Calculated properties

[TASK] ordered Ge0.25Si0.75 (space group P3m1), -1% (0001) biaxial strain: theoretical energy gap = 0.91 eV